{"compound": "C6H6/Ru(0001)", "system": "cell cross-section 1.02 nm^2", "method": "RPBE//rev-vdW-DF2", "remark": "not checked against measurements; a forced packing, past saturation", "E_ads per adsorbate at 3.9 nm⁻² (average, negative = bound) [eV]": 1.98}
{"compound": "CH3 overlayer on ScSi(010) (mixed Sc/Si termination, c < a < b)", "system": "cell cross-section 1.16 nm^2", "method": "optB88-vdW//rev-vdW-DF2", "remark": "not checked against measurements; the surface itself rearranges; at best metastable in rev-vdW-DF2; the program warned about an electronic state", "E_ads per adsorbate at 12.0 nm⁻² (average, negative = bound) [eV]": -1.43}
{"compound": "an adlayer of chd on Rh(211)", "system": "1.78 nm² cell, chd: 1,3-cyclohexadiene", "method": "optB88-vdW//rev-vdW-DF2", "remark": "not checked against measurements", "E_ads per adsorbate at 0.6 nm⁻² (average, negative = bound) [eV]": -2.86, "E_ads per adsorbate at 1.1 nm⁻² (average, negative = bound) [eV]": -2.86, "E_ads per adsorbate at 1.7 nm⁻² (average, negative = bound) [eV]": -2.81, "E_ads per adsorbate at 2.2 nm⁻² (average, negative = bound) [eV]": -2.79, "E_ads per adsorbate at 3.4 nm⁻² (average, negative = bound) [eV]": -1.85}
{"compound": "NO* adlayer on Si-terminated ZrSi2(021) (cell axes c < a < b)", "system": "cell cross-section 0.92 nm^2", "method": "rev-vdW-DF2", "remark": "not checked against measurements; the surface itself rearranges; at best metastable in rev-vdW-DF2; lies above a mixture of thinner and denser layers in rev-vdW-DF2", "E_ads per adsorbate at 4.4 nm⁻² (average, negative = bound) [eV]": -2.52, "E_ads per adsorbate at 6.6 nm⁻² (average, negative = bound) [eV]": -2.42}
{"compound": "NO-covered Al/Rh-terminated RhAl(110)", "system": "cell cross-section 1.01 nm^2", "method": "optB88-vdW//rev-vdW-DF2", "remark": "not checked against measurements; at best metastable in rev-vdW-DF2", "E_ads per adsorbate at 15.8 nm⁻² (average, negative = bound) [eV]": -1.06}
{"compound": "CH3/Ir(111)", "system": "cell cross-section 1.03 nm^2", "method": "r²SCAN+rVV10//rev-vdW-DF2", "remark": "the surface itself rearranges; a forced packing, past saturation", "E_ads per adsorbate at 12.6 nm⁻² (average, negative = bound) [eV]": -1.23}
{"compound": "(100) facet of δ-Ni2Si (b < a < c setting), Ni-terminated, with adsorbed NO", "system": "cell cross-section 1.05 nm^2", "method": "optB88-vdW//rev-vdW-DF2", "remark": "not checked against measurements", "E_ads per adsorbate at 1.0 nm⁻² (average, negative = bound) [eV]": -2.08, "E_ads per adsorbate at 3.8 nm⁻² (average, negative = bound) [eV]": -2.12, "E_ads per adsorbate at 4.8 nm⁻² (average, negative = bound) [eV]": -2.03, "E_ads per adsorbate at 5.7 nm⁻² (average, negative = bound) [eV]": -1.94, "E_ads per adsorbate at 7.6 nm⁻² (average, negative = bound) [eV]": -1.84, "E_ads per adsorbate at 9.6 nm⁻² (average, negative = bound) [eV]": -1.71}
{"compound": "adlayer of CH3 on the Si-terminated (10-12) surface of NbSi2", "system": "cell cross-section 1.53 nm^2", "method": "rev-vdW-DF2", "remark": "not checked against measurements; the surface itself rearranges", "E_ads per adsorbate at 6.5 nm⁻² (average, negative = bound) [eV]": -2.39, "E_ads per adsorbate at 7.8 nm⁻² (average, negative = bound) [eV]": -2.25, "E_ads per adsorbate at 9.1 nm⁻² (average, negative = bound) [eV]": -2.11}
{"compound": "AlCl-covered Al/Ir-terminated IrAl(110)", "system": "cell cross-section 1.02 nm^2", "method": "rev-vdW-DF2", "remark": "not checked against measurements", "E_ads per adsorbate at 1.0 nm⁻² (average, negative = bound) [eV]": -3.32, "E_ads per adsorbate at 2.9 nm⁻² (average, negative = bound) [eV]": -3.30, "E_ads per adsorbate at 3.9 nm⁻² (average, negative = bound) [eV]": -3.31, "E_ads per adsorbate at 4.9 nm⁻² (average, negative = bound) [eV]": -3.26, "E_ads per adsorbate at 5.9 nm⁻² (average, negative = bound) [eV]": -3.21, "E_ads per adsorbate at 6.8 nm⁻² (average, negative = bound) [eV]": -3.13}
{"compound": "adlayer of CO on the Si-terminated (110) surface of Mo5Si3", "system": "cell cross-section 1.01 nm^2", "method": "rev-vdW-DF2", "remark": "not checked against measurements; a forced packing, past saturation", "E_ads per adsorbate at 12.9 nm⁻² (average, negative = bound) [eV]": -0.77, "E_ads per adsorbate at 14.9 nm⁻² (average, negative = bound) [eV]": -0.61}
{"compound": "adlayer of tmeda on Ni/Si-terminated NiSi(010) (axes b < a < c)", "system": "1.16 nm² cell, tmeda: tetramethylethylenediamine", "method": "r²SCAN+rVV10//rev-vdW-DF2", "remark": "not checked against measurements; a wider cell binds a lone adsorbate more strongly", "E_ads per adsorbate at 0.9 nm⁻² (average, negative = bound) [eV]": -1.88}
{"compound": "layer of adsorbed PF3 on Mo/Si-terminated tetragonal MoSi2(110)", "system": "cell cross-section 1.25 nm^2", "method": "rev-vdW-DF2", "remark": "not checked against measurements", "E_ads per adsorbate at 5.6 nm⁻² (average, negative = bound) [eV]": -1.79}
{"compound": "layer of adsorbed NO on Si-terminated HfSi(210) (lattice parameters b < c < a)", "system": "cell cross-section 1.07 nm^2", "method": "optB88-vdW//rev-vdW-DF2", "remark": "not checked against measurements; the surface itself rearranges", "E_ads per adsorbate at 11.2 nm⁻² (average, negative = bound) [eV]": -2.17}
{"compound": "CH3 on CsCl-type RuSi(110) with mixed Ru/Si termination", "system": "cell cross-section 0.97 nm^2", "method": "rev-vdW-DF2", "remark": "not checked against measurements; the surface itself rearranges; a forced packing, past saturation", "E_ads per adsorbate at 11.3 nm⁻² (average, negative = bound) [eV]": -1.38, "E_ads per adsorbate at 12.3 nm⁻² (average, negative = bound) [eV]": -1.21}
{"compound": "an adlayer of NH3 on Co(0001)", "system": "0.85 nm² cell", "method": "rev-vdW-DF2", "remark": "not checked against measurements", "E_ads per adsorbate at 1.2 nm⁻² (average, negative = bound) [eV]": -0.90, "E_ads per adsorbate at 2.4 nm⁻² (average, negative = bound) [eV]": -0.81, "E_ads per adsorbate at 3.5 nm⁻² (average, negative = bound) [eV]": -0.72, "E_ads per adsorbate at 4.7 nm⁻² (average, negative = bound) [eV]": -0.64, "E_ads per adsorbate at 5.9 nm⁻² (average, negative = bound) [eV]": -0.52}
{"compound": "adsorbed layer of CH3 on Si-terminated MnP-type RhSi(011), indexed with b < a < c", "system": "cell cross-section 1.58 nm^2", "method": "r²SCAN+rVV10//rev-vdW-DF2", "remark": "not checked against measurements; a forced packing, past saturation", "E_ads per adsorbate at 11.4 nm⁻² (average, negative = bound) [eV]": -1.61}
{"compound": "an adlayer of CH3 on N-terminated ε-TaN(10-11)", "system": "1.12 nm² cell", "method": "RPBE//rev-vdW-DF2", "remark": "not checked against measurements", "E_ads per adsorbate at 0.9 nm⁻² (average, negative = bound) [eV]": -2.31, "E_ads per adsorbate at 3.6 nm⁻² (average, negative = bound) [eV]": -2.29, "E_ads per adsorbate at 5.4 nm⁻² (average, negative = bound) [eV]": -2.06, "E_ads per adsorbate at 7.1 nm⁻² (average, negative = bound) [eV]": -1.88, "E_ads per adsorbate at 8.9 nm⁻² (average, negative = bound) [eV]": -1.58, "E_ads per adsorbate at 10.7 nm⁻² (average, negative = bound) [eV]": -1.33}
{"compound": "an adlayer of CO on Si-terminated CoSi2(111)", "system": "1.12 nm² cell", "method": "optB88-vdW//rev-vdW-DF2", "remark": "not checked against measurements; the surface itself rearranges; at best metastable in rev-vdW-DF2; a forced packing, past saturation", "E_ads per adsorbate at 14.3 nm⁻² (average, negative = bound) [eV]": -0.44}
{"compound": "adlayer of cod on Al-terminated θ-CuAl2(001)", "system": "1.83 nm² cell, cod: 1,5-cyclooctadiene", "method": "rev-vdW-DF2", "remark": "not checked against measurements; the surface itself rearranges; at best metastable in rev-vdW-DF2; a forced packing, past saturation", "E_ads per adsorbate at 4.4 nm⁻² (average, negative = bound) [eV]": 0.20}
{"compound": "overlayer of C6H6 on the Mo/N-terminated (001) surface of β-Mo2N", "system": "cell cross-section 1.08 nm^2", "method": "r²SCAN+rVV10//rev-vdW-DF2", "remark": "not checked against measurements; at best metastable in rev-vdW-DF2", "E_ads per adsorbate at 2.8 nm⁻² (average, negative = bound) [eV]": -1.97}
{"compound": "C6H6/Mo(110)", "system": "cell cross-section 1.12 nm^2", "method": "optB88-vdW//rev-vdW-DF2", "remark": "not checked against measurements; a forced packing, past saturation", "E_ads per adsorbate at 3.6 nm⁻² (average, negative = bound) [eV]": -1.33}
{"compound": "an adlayer of dmbd on Al-terminated RuAl(100)", "system": "1.07 nm² cell, dmbd: 2,3-dimethylbutadiene", "method": "rev-vdW-DF2", "remark": "not checked against measurements", "E_ads per adsorbate at 0.9 nm⁻² (average, negative = bound) [eV]": -2.01, "E_ads per adsorbate at 1.9 nm⁻² (average, negative = bound) [eV]": -1.80, "E_ads per adsorbate at 2.8 nm⁻² (average, negative = bound) [eV]": -1.58}
{"compound": "an adlayer of C6H6 on Si-terminated tetragonal WSi2(112)", "system": "1.24 nm² cell", "method": "rev-vdW-DF2", "remark": "not checked against measurements", "E_ads per adsorbate at 0.8 nm⁻² (average, negative = bound) [eV]": -0.99, "E_ads per adsorbate at 1.6 nm⁻² (average, negative = bound) [eV]": -0.90}
{"compound": "adlayer of AlCl on the Al-terminated (110) surface of Al3Ti", "system": "cell cross-section 1.4 nm^2", "method": "RPBE//rev-vdW-DF2", "remark": "not checked against measurements; at best metastable in rev-vdW-DF2; lies above a mixture of thinner and denser layers in rev-vdW-DF2", "E_ads per adsorbate at 4.3 nm⁻² (average, negative = bound) [eV]": -1.61}